First-principles data

With hybrid DFT (HSE06), we obtain for CsPSSe2 (Immm) a computed min. direct gap of 2.411 eV. Calculations on a neutral Ni-on-Ge antisite (next to 3 Co and 7 Ni) in CoNiGe (Pmc21) (24-atom cell) with DFT-LDA (remark: doubtful: the smearing may have much effect on the result) yield a total spin moment per cell of 0.004 Bohr magnetons and a maximum site-projected spin moment of 0.001 Bohr magnetons. With DFT (r2SCAN), we obtain for a (11-20)-oriented surface of ZnCd3S2Te2 (P3m1) (8.5 Å film) a surface energy σ of 0.25 J m⁻². With hybrid DFT (HSE06), we obtain for In4PAs3 (Pmn21) a formation energy per atom of -0.35 eV atom⁻¹.